According to HSE06 ΔSCF on r²SCAN+rVV10 geometries, a C atom (in a molecule with no bond to the surface; bonded to 2 H and 2 C; one of 2 alike) of intact adsorbed Ru(EtCp)2 on NH₂- and NH-covered beta-phase Si₃N₄(0001) (6.0 and 6.0 per nm², respectively) (coverage = 0.67/nm2) (remark: not checked against measurements) has a core-level C 1s binding-energy shift (relative to C bonded to 2 H and 2 C in gaseous Ru(EtCp)2) of -1.03 eV.
At the r²SCAN level, an O atom (bonded to 2 In and 2 Zn; to 1 In and 2 Zn without the defect; 3.99 Å from the defect) at an O vacancy (charge +2; the missing O was bonded to 1 In and 3 Zn; nearest metals Zn at 2.1 Å, Zn at 2.1 Å, In at 2.5 Å, Zn at 2.8 Å and In at 3.3 Å) in amorphous In-Zn oxide (In:Zn = 1:3) (remark: such values missed their lab check; a learned potential made the glass; the sign means little, as η is near 1) shows a ¹⁷O NMR quadrupolar coupling parameter C_Q of 2.15 MHz and an asymmetry parameter η of the electric field gradient tensor of 0.93.